Q: What does transition-state theory on r2SCAN+rVV10 give for one Xe atom in SiO$_{2}$ in non-crystalline form (one amorphous cell, at its Si7O7 ring bottleneck, nearest atom 2.19 Å from the center in the gas-free matrix, minimum penetrant–matrix distance Xe–O 2.71 Å) (remark: not checked against measurements; a learned potential made the glass; uncertain by an order of magnitude or more; a real film may be far more permeable)?
A: The log10 of the permeability in mol/(m s Pa) (that cell's, dilute gas, 25 °C) is -59.7, the log10 of the permeability in mol/(m s Pa) (that cell's, dilute gas, 200 °C) is -43.0, the log10 of the permeability in mol/(m s Pa) (that cell's, dilute gas, 400 °C) is -34.6 and the log10 of the permeability in mol/(m s Pa) (that cell's, dilute gas, 900 °C) is -26.0.